{"compound": "Ga₅AlN₄P₂", "space_group": "R3", "method": "HSE06", "unit cell dimension a [Å]": 5.874, "lattice parameter c [Å]": 16.73}
{"compound": "Be₂HgZnS₄", "space_group": "Cm", "method": "HSE06", "unit cell dimension a [Å]": 12.52, "cell length b [Å]": 3.693, "lattice parameter c [Å]": 6.435}
{"compound": "Pt2SnSi2", "space_group": "P63/mmc", "system": "Al substituting for Sn, 1 in 8", "method": "r2SCAN", "unit cell dimension a [Å]": 4.043, "lattice parameter c [Å]": 12.33, "doped-site bond distance d_avg, averaged over the 6 nearest neighbours [Å]": 2.715, "change in cell volume per atom [%]": -0.944}
{"compound": "GeSi₂", "space_group": "Pmna", "method": "HSE06", "unit cell dimension a [Å]": 3.898, "cell length b [Å]": 11.70, "lattice parameter c [Å]": 5.500, "mass per unit volume [g/cm3]": 3.410, "mean nearest-neighbor separation [Å]": 2.370, "smallest separation between two non-hydrogen atoms [Å]": 2.356}
{"compound": "GdCuAl₄Ge₂", "space_group": "C2/m", "method": "PBEsol", "unit cell dimension a [Å]": 7.133, "cell length b [Å]": 4.121, "lattice parameter c [Å]": 10.43, "mass per unit volume [g/cm3]": 5.276, "mean nearest-neighbor separation [Å]": 2.540, "mean interatomic distance between copper and its 8 nearest neighbouring atoms [Å]": 2.473}
{"compound": "HfTiSe₃Te", "space_group": "P2₁/m", "method": "r²SCAN+D3(BJ)", "unit cell dimension a [Å]": 6.426, "cell length b [Å]": 3.696, "lattice parameter c [Å]": 12.60}
{"compound": "K2SrTa2O7", "space_group": "I4/mmm", "system": "S substituting for O (site 1 of 3), 1 in 14", "method": "r2SCAN", "unit cell dimension a [Å]": 3.979, "lattice parameter c [Å]": 22.90, "doped-site bond distance d_avg, averaged over the 2 nearest neighbours [Å]": 2.491, "change in cell volume per atom [%]": 4.743}
{"compound": "MgLa₂Pt₃Sn₄", "space_group": "C222", "system": "Ga-on-Sn substitution (site 3 of 3), sublattice concentration 1/12", "method": "r2SCAN", "unit cell dimension a [Å]": 6.369, "cell length b [Å]": 6.367, "lattice parameter c [Å]": 11.33, "doped-site bond distance d_avg, averaged over the 5 nearest neighbours [Å]": 2.589, "change in cell volume per atom [%]": -1.037}
{"compound": "In₂Ge₂O₇", "space_group": "Fd3̄m", "system": "P-on-Ge substitution, sublattice concentration 1/8", "method": "r2SCAN", "unit cell dimension a [Å]": 9.726, "doped-site bond distance d_avg, averaged over the 6 nearest neighbours [Å]": 1.734, "change in cell volume per atom [%]": -0.363}
{"compound": "MgYPd₄Sn₂", "space_group": "R3̄m", "method": "r2SCAN", "unit cell dimension a [Å]": 4.627, "lattice parameter c [Å]": 23.48, "mass per unit volume [g/cm3]": 8.883, "mean nearest-neighbor separation [Å]": 2.761, "minimum interatomic distance [Å]": 2.653}
{"compound": "TiAg₂Al₉", "space_group": "P4/mmm", "method": "r2SCAN", "unit cell dimension a [Å]": 3.968, "lattice parameter c [Å]": 12.35}
{"compound": "Ta₄Pt", "space_group": "I4/m", "system": "Ni-on-Pt substitution, sublattice concentration 1/5", "method": "r2SCAN", "unit cell dimension a [Å]": 7.128, "lattice parameter c [Å]": 3.394, "doped-site bond distance d_avg, averaged over the 14 nearest neighbours [Å]": 2.989, "change in cell volume per atom [%]": -0.719}